Simulation summary

[r²SCAN] low-density non-crystalline InGaZnO4 (mass density 5.53 g/cm³), O atom (bonded to 3 In and 1 Zn; 3.53 Å from the defect) at an O vacancy (charge 0; the missing O was bonded to 1 Ga and 2 Zn; nearest metals Ga at 1.4 Å, Zn at 1.8 Å, Ga at 2.9 Å, Zn at 3.1 Å and Ga at 3.8 Å) (remark: not checked against measurements; a learned potential made the glass; with the core hole its sign may differ): ΔEB(O 1s, initial state) with respect to the pristine-film O average = -0.12 eV, O 1s binding energy shift in the initial-state approximation, relative to the same atom without the defect = -0.03 eV
[r²SCAN] amorphous In-Zn oxide (In:Zn = 1:3), O atom (bonded to 1 In and 3 Zn; 2.82 Å from the defect) at an O vacancy (charge 0; the missing O was bonded to 2 In and 2 Zn; nearest metals In at 1.7 Å, Zn at 2.3 Å, In at 2.5 Å, Zn at 2.6 Å and Zn at 3.1 Å) (remark: not checked against measurements; a learned potential made the glass; it may ionize in a larger cell; includes a lasting rearrangement of the glass; with the core hole its sign may differ): ΔEB(O 1s, initial state) with respect to the pristine-film O average = -0.01 eV, O 1s binding energy shift in the initial-state approximation, relative to the same atom without the defect = -0.18 eV
[r²SCAN] amorphous In-Ga-Zn oxide (In:Ga:Zn = 1:2:1), O atom (bonded to 2 In, 1 Ga and 1 Zn; 2.84 Å from the defect) at an O vacancy holding one H (charge +1; as H on metal; the missing O was bonded to 3 Ga; nearest metals Ga at 1.7 Å, Ga at 2.7 Å, Zn at 3.2 Å, Ga at 3.3 Å and Zn at 3.5 Å) (remark: not checked against measurements; a learned potential made the glass; without the cell's charged background, about 0.2 eV higher per unit of positive charge; with the core hole its sign may differ): ΔEB(O 1s, initial state) with respect to the pristine-film O average = 0.30 eV, O 1s binding energy shift in the initial-state approximation, relative to the same atom without the defect = -0.10 eV
[r²SCAN] a-InGaZnO (In:Ga:Zn = 3:1:1), O atom (neighbours Ga at 1.88 Å (which has 4 O), Zn at 2.17 Å (4 O), In at 2.20 Å (6 O), In at 2.23 Å (5 O); 2.69 Å from the defect) at an O vacancy (charge +2; the missing O was bonded to 3 In and 1 Ga; nearest metals Ga at 2.1 Å, In at 2.5 Å, In at 2.5 Å, In at 2.7 Å and In at 3.3 Å) (remark: not checked against measurements; a learned potential made the glass; without the cell's charged background, about 0.2 eV higher per unit of positive charge; with the core hole its sign may differ): ΔEB(O 1s, initial state) with respect to the pristine-film O average = 0.60 eV, O 1s binding energy shift in the initial-state approximation, relative to the same atom without the defect = 0.42 eV
[r²SCAN] amorphous In-Ga-Zn oxide (In:Ga:Zn = 3:1:2), O atom (bonded to 3 In and 1 Zn; 3.20 Å from the defect) at interstitial H (charge -1; as a hydroxyl; nearest metals In at 2.6 Å, In at 2.7 Å, In at 3.0 Å, In at 3.0 Å and In at 3.1 Å) (remark: not checked against measurements; a learned potential made the glass; the structure isn't a minimum in HSE06; it may ionize in a larger cell; metals trap two of the electrons, and in HSE06 such forms are almost never as stable as charge +1; includes a lasting rearrangement of the glass; without the cell's charged background, about 0.2 eV higher per unit of positive charge; with the core hole its sign may differ): ΔEB(O 1s, initial state) with respect to the pristine-film O average = 0.42 eV, O 1s binding energy shift in the initial-state approximation, relative to the same atom without the defect = -0.19 eV
[r²SCAN] amorphous In-Ga-Zn oxide (In:Ga:Zn = 4:2:3), O atom (bonded to 1 In and 2 Ga; 3.89 Å from the defect) at interstitial H (charge +1; as a hydroxyl; nearest metals Zn at 2.5 Å, Zn at 2.5 Å, In at 2.5 Å, Ga at 2.8 Å and Ga at 2.8 Å) (remark: not checked against measurements; a learned potential made the glass; without the cell's charged background, about 0.2 eV higher per unit of positive charge; with the core hole its sign may differ): ΔEB(O 1s, initial state) with respect to the pristine-film O average = -0.18 eV, O 1s binding energy shift in the initial-state approximation, relative to the same atom without the defect = -0.02 eV
[r²SCAN] a-InGaZnO (In:Ga:Zn = 5:1:3), O atom (bonded to 4 In; 2.73 Å from the defect) at interstitial H (charge -1; as a hydroxyl; nearest metals Zn at 2.4 Å, Ga at 2.5 Å, In at 2.6 Å, In at 2.7 Å and In at 2.8 Å) (remark: not checked against measurements; a learned potential made the glass; metals trap two of the electrons, and in HSE06 such forms are almost never as stable as charge +1; without the cell's charged background, about 0.2 eV higher per unit of positive charge; with the core hole its sign may differ): ΔEB(O 1s, initial state) with respect to the pristine-film O average = 0.10 eV, O 1s binding energy shift in the initial-state approximation, relative to the same atom without the defect = -0.14 eV
[r²SCAN] non-crystalline In2O3, O atom (bonded to 3 In; 3.96 Å from the defect) at an O vacancy holding one H (charge +1; as H on metal; the missing O was bonded to 3 In; nearest metals In at 1.6 Å, In at 2.2 Å, In at 2.4 Å, In at 3.1 Å and In at 3.8 Å) (remark: not checked against measurements; a learned potential made the glass; includes a lasting rearrangement of the glass; without the cell's charged background, about 0.2 eV higher per unit of positive charge; with the core hole its sign may differ): ΔEB(O 1s, initial state) with respect to the pristine-film O average = -0.32 eV, O 1s binding energy shift in the initial-state approximation, relative to the same atom without the defect = 0.14 eV
[r²SCAN] a-InGaZnO (In:Ga:Zn = 4:1:1), O atom (bonded to 2 In and 1 Ga; 2.84 Å from the defect) at interstitial H (charge -1; as a hydroxyl; nearest metals In at 2.4 Å, Zn at 2.6 Å, In at 2.8 Å, In at 2.8 Å and In at 3.1 Å) (remark: not checked against measurements; a learned potential made the glass; metals trap two of the electrons, and in HSE06 such forms are almost never as stable as charge +1; includes a lasting rearrangement of the glass; without the cell's charged background, about 0.2 eV higher per unit of positive charge; with the core hole its sign may differ): ΔEB(O 1s, initial state) with respect to the pristine-film O average = -0.23 eV, O 1s binding energy shift in the initial-state approximation, relative to the same atom without the defect = 0.02 eV
[r²SCAN] amorphous In-Ga-Zn oxide (In:Ga:Zn = 2:1:2), O atom (bonded to 1 Ga and 3 Zn; 2.79 Å from the defect) at interstitial H (charge -1; as H on metal; nearest metals Ga at 1.6 Å, Ga at 2.1 Å, Zn at 2.9 Å, Ga at 3.2 Å and Ga at 3.2 Å) (remark: not checked against measurements; a learned potential made the glass; usually not the lowest form at this charge; without the cell's charged background, about 0.2 eV higher per unit of positive charge; with the core hole its sign may differ): ΔEB(O 1s, initial state) with respect to the pristine-film O average = 0.46 eV, O 1s binding energy shift in the initial-state approximation, relative to the same atom without the defect = -0.06 eV
[r²SCAN] a-InGaZnO (In:Ga:Zn = 2:1:1), O atom (bonded to 3 In and 1 Ga; 3.58 Å from the defect) at interstitial H (charge -1; as a hydroxyl; nearest metals In at 2.7 Å, In at 2.8 Å, In at 2.9 Å, Ga at 2.9 Å and Ga at 2.9 Å) (remark: not checked against measurements; a learned potential made the glass; metals trap two of the electrons, and in HSE06 such forms are almost never as stable as charge +1; includes a lasting rearrangement of the glass; without the cell's charged background, about 0.2 eV higher per unit of positive charge; with the core hole its sign may differ): ΔEB(O 1s, initial state) with respect to the pristine-film O average = 0.54 eV, O 1s binding energy shift in the initial-state approximation, relative to the same atom without the defect = 0.13 eV
[r²SCAN] amorphous In-Ga-Zn oxide (In:Ga:Zn = 1:1:4), O atom (bonded to 1 In and 3 Zn; 2.99 Å from the defect) at an O vacancy (charge 0; the missing O was bonded to 1 Ga and 3 Zn; nearest metals Zn at 1.5 Å, Ga at 1.6 Å, Zn at 2.2 Å, Zn at 2.6 Å and Zn at 2.8 Å) (remark: not checked against measurements; a learned potential made the glass; includes a lasting rearrangement of the glass; with the core hole its sign may differ): ΔEB(O 1s, initial state) with respect to the pristine-film O average = -0.01 eV, O 1s binding energy shift in the initial-state approximation, relative to the same atom without the defect = 0.22 eV
[r²SCAN] a-InGaZnO (In:Ga:Zn = 1:3:6), O atom (bonded to 4 Zn; 3.65 Å from the defect) at an O vacancy holding one H (charge -1; as H on metal; the missing O was bonded to 1 Ga and 3 Zn; nearest metals Ga at 1.8 Å, Zn at 1.9 Å, Zn at 2.2 Å, Zn at 2.6 Å and Zn at 3.3 Å) (remark: not checked against measurements; a learned potential made the glass; metals trap two of the electrons, and in HSE06 such forms are almost never as stable as charge +1; without the cell's charged background, about 0.2 eV higher per unit of positive charge; with the core hole its sign may differ): ΔEB(O 1s, initial state) with respect to the pristine-film O average = -0.05 eV, O 1s binding energy shift in the initial-state approximation, relative to the same atom without the defect = 0.16 eV
[r²SCAN] a-InGaZnO (In:Ga:Zn = 1:1:2), O atom (bonded to 1 In and 2 Ga; 2.79 Å from the defect) at an O vacancy holding one H (charge +1; as H on metal; the missing O was bonded to 1 Ga and 2 Zn; nearest metals Ga at 1.8 Å, Zn at 2.0 Å, Zn at 2.5 Å, Zn at 3.5 Å and Zn at 3.7 Å) (remark: not checked against measurements; a learned potential made the glass; without the cell's charged background, about 0.2 eV higher per unit of positive charge; with the core hole its sign may differ): ΔEB(O 1s, initial state) with respect to the pristine-film O average = 0.17 eV, O 1s binding energy shift in the initial-state approximation, relative to the same atom without the defect = 0.16 eV
[r²SCAN] a-InGaZnO (In:Ga:Zn = 1:3:2), O atom (bonded to 1 Ga and 2 Zn; 2.82 Å from the defect) at an O vacancy (charge 0; the missing O was bonded to 3 Ga; nearest metals Ga at 1.4 Å, Ga at 1.7 Å, Ga at 2.1 Å, Ga at 3.5 Å and Ga at 3.5 Å) (remark: not checked against measurements; a learned potential made the glass; with the core hole its sign may differ): ΔEB(O 1s, initial state) with respect to the pristine-film O average = -0.80 eV, O 1s binding energy shift in the initial-state approximation, relative to the same atom without the defect = -0.08 eV